Calculations on tetrakis(ethylmethylamido)hafnium adsorbed on amorphous SiO2 with 4.1 F per nm² (1.45 nm² cell, gas at 10 Pa) with transition-state theory on rev-vdW-DF2//r2SCAN+rVV10 (remark: not checked against measurements; one patch of a glass that a learned potential made; the slab has a lower form) yield a log10 of the equilibrium fractional coverage by the intact molecule, ignoring reactions (250 °C) of -9.0. Calculations on the reaction O-H* + MoCl5 → O-MoCl4* + HCl on aminated m-HfO2(001) with 3.8 bridging NH2/nm² and 3.8 bridging OH/nm² (1.06 nm² supercell) with optB88-vdW//r2SCAN+rVV10 (remark: r2SCAN+rVV10 missed its lab check on barriers; the adsorbed molecule has a nearly broken bond; the slab has a lower form) yield an activation barrier (from the adsorbed state) of 0.53 eV. With transition-state theory on r2SCAN+rVV10, we obtain for the reaction SiH3(NSi2H6) → SiH3* + NSi2H6* on clean TiN(100) (at a gas pressure of 10 Pa, in a 1.16 nm² simulation cell) (remark: this method missed its lab check on sticking probabilities; from a constrained structure, not a true saddle; with estimated vibrations) a log10 of the prefactor of the reaction from the adsorbed state in s⁻¹ (250 °C) of 13.1 and a log10 of the rate constant of the reaction from the adsorbed state in s⁻¹ (250 °C) of 12.0. With transition-state theory on rev-vdW-DF2//r2SCAN+rVV10, we obtain for the reaction Ru(acac)3 → C15H20O6Ru* + H* (by C-H scission; Ru(acac)3 = tris(acetylacetonato)ruthenium) at a full inhibitor layer of bis(dimethylamino)dimethylsilane (bound by SiMe2(NMe2)2 → SiC6H17N2* + ½ H2; 1.9 per nm²), less one molecule per cell, on Ru(0001) (clean surface) (at a gas pressure of 10 Pa, in a 1.57 nm² simulation cell) (remark: not checked against measurements; from a constrained structure, not a true saddle; the top may be a constrained point on the way into the layer; with estimated vibrations) a Arrhenius activation energy of the reaction from the adsorbed state (250 °C) of 1.02 eV, a log10 of the rate constant of the reaction from the adsorbed state in s⁻¹ (250 °C) of 2.3, a log10 of the reverse rate constant in s⁻¹ (250 °C) of -3.3 and a log10 of the reaction probability per collision (250 °C) of -7.0. Calculations on the reaction AlEt3 → AlEt2* + Et* (AlEt3 = triethylaluminium) at a full inhibitor layer of aniline (bound by aniline → C6H6N* + ½ H2; 2.7 per nm²), less one molecule per cell, on W(110) (clean surface) (at a gas pressure of 10 Pa, in a 1.48 nm² simulation cell) with transition-state theory on rev-vdW-DF2//r2SCAN+rVV10 (remark: not checked against measurements; with estimated vibrations) yield a Arrhenius activation energy of the reaction from the adsorbed state (250 °C) of 0.37 eV, a log10 of the rate constant of the reaction from the adsorbed state in s⁻¹ (250 °C) of 9.5, a log10 of the reverse rate constant in s⁻¹ (250 °C) of 7.3 and a log10 of the forward rate per site in s⁻¹, ignoring the reverse reaction (250 °C) of 4.3. Calculations on the reaction AlHMe2 → AlHMe* + Me* (AlHMe2 = hydridodimethylaluminium) at a full inhibitor layer of butanethiol (bound by BuSH → C4H9S* + ½ H2; 6.1 per nm²) on Cu(111) (clean surface) (1.48 nm² supercell) with optB88-vdW//r2SCAN+rVV10 (remark: not checked against measurements; from a constrained structure, not a true saddle; the inhibitors move aside, over an unknown barrier; the top may be a constrained point on the way into the layer) yield a transition-state energy (relative to the separated reactants) of 1.47 eV and a shift of the transition-state energy by the inhibitor (inhibited less uninhibited surface, each at its best site) of 2.21 eV.